compound  space group  method  shear modulus [GPa]  Young's modulus [GPa]  measured
triclinic Sn₈Zn₁₆Si₈P₃₁H  P1  r2SCAN meta-GGA  44  111  -
Al4IrF15  R-3c  r2SCAN meta-GGA  58  126  -
Ti3TaO2  Cmcm  r2SCAN meta-GGA  75  199  -
V5WO12  Cmmm  r2SCAN meta-GGA  116  299  -
monoclinic BiAsO₄  P2₁/c  r2SCAN meta-GGA  42  108  -
Be3B13N15  R3m  r2SCAN meta-GGA  281  655  -
BiAl(BO3)2  R-3  r2SCAN meta-GGA  81  210  -
anatase TiO₂  I4₁/amd  r²SCAN+U  62  170  TiO2 (phase not stated): Young's modulus 288 GPa (polycrystal, 298 K); TiO2 (tetragonal): shear modulus 113 GPa (polycrystal, 293 K)
cubic MgCsF₃  Pm3̄m  r2SCAN meta-GGA  43  107  -
rhombohedral KGe₂As₃O₁₂  R3̄  DFT (PBEsol)  49  118  -
orthorhombic PdRuSc₂  Pmma  r2SCAN meta-GGA  59  155  -
Sn3(SO4)2(SeO4)4  P-3  r²SCAN+rVV10  28  68  -
monoclinic V₃RbO₈  P2₁/m  r2SCAN meta-GGA  17  43  -
La9Pt26B10  I4mm  r2SCAN meta-GGA  59  159  -
orthorhombic NbGe₂  Fddd  r2SCAN meta-GGA  99  242  -
cubic MgAgAsS₃  P2₁3  r2SCAN meta-GGA  12  32  -
triclinic Co₄Ge₃As  P1̄  r2SCAN meta-GGA  96  241  -
orthorhombic Nb₃C₂  Fddd  r2SCAN meta-GGA  120  307  -
delafossite CuRhO2  R-3m  r²SCAN+U  46  127  -
HfPt5Al  P4/mmm  r2SCAN meta-GGA  96  251  -
Rh4Ge3Bi  R3  r²SCAN+rVV10  30  82  -
tetragonal InCu₂Te₂  I4/mmm  r²SCAN+rVV10  14  38  -
orthorhombic MgK₂S₂  Ibam  r2SCAN meta-GGA  12  31  -
Rb2Ba3Mo3Re2O20  I41/a  r2SCAN meta-GGA  19  49  -